chalcopyrite ZnGeSb2 (ε_biax = +3% in the (001) plane) was studied in DFT-r2SCAN, where its strain energy equals 12.39 meV atom⁻¹ and its half-trace of the in-plane stress tensor (compression negative) equals 2.233 GPa.
Hg3ZnSe4 (mercury zinc selenide) in R3m was studied in vdW-DF3-opt2, where its formation enthalpy equals -0.24 eV per atom.
Ti4C5 in I4/m was studied in AM05, where its near-Fermi-level density of states (DOS, window half-width ≈ 0.2 eV) equals 0.372 states/eV per atom.
Sb2Al3N5 in I-4m2 (P = 3 GPa) was studied in MACE-MPA-0 (machine-learned potential), where its volume per atom equals 13.2 Å^3/atom.